Within DFT-PBEsol, cubic hafnium diselenide (Fm-3m) is found to have an atomic volume of 22.5 A^3/atom.
Within PET-MAD-S 1.6 (machine-learned potential), trigonal SnGe (P-3m1) is found to have an atomic volume of 29.5 A^3/atom.
Within DFT-r2SCAN, orthorhombic BaSnZr2O6 (Pmm2) ((001) plane strained biaxially by +0.5%) (remark: doubtful) is found to have a directionally averaged hole effective mass (harmonic mean) of 2.057 m_e.
orthorhombic LiSbS2 (Pmmm) was studied in DFT (LDA) (remark: without LO-TO splitting), where its maximum zone-center phonon frequency (no LO-TO splitting) equals 468 cm^-1.